Simulation summary

compound & space group & system & theory & remark & result \\
\hline
In2NP & Cm & O substituting for P (site 3 of 3), 1 in 9 & MACE-MPA-0 (machine-learned potential) & - & ΔE_sub -2.1 eV \\
ordered Hf₁.₅Zr₀.₅Al & P3̄m1, No. 164 & - & PET-OMAD-S (machine-learned potential) & - & transverse elastic wave velocity in the polycrystal 2.447 km s⁻¹; θD^el 301.1 K \\
Rh2Ni & P-3m1 & - & DFT (r2SCAN) & - & mean density of states in a window of roughly ±0.2 eV centred on EF 1.264 states/eV per atom; near-EF spin polarization -20.09 %; maximum local spin moment 0.840 Bohr magnetons \\
KMoPO₅Cl & P4/nmm, No. 129 & (100)-oriented surface, 9.7-Å-thick slab & rMS-RPBEl & doubtful: it includes the strain energy of another functional's geometry & surface energy σ 0.3 J/m² \\